DFT results

Si at the Σ3 (111)[1-10] symmetric tilt grain boundary in bcc Ta, one solute atom per 0.76 nm² by GGA-PBEsol (remark: the same calculation in r2SCAN missed its lab check) → ΔE_seg for the most stable segregation site, bulk Ta substitutional reference (negative = attractive) -1.63 eV